- CaIrInGa2Al (No. 51), zirconium at the calcium position, 1 in every 4 substituted: HISS N(E) within ~0.4 eV of E_F 0.162 states/eV per atom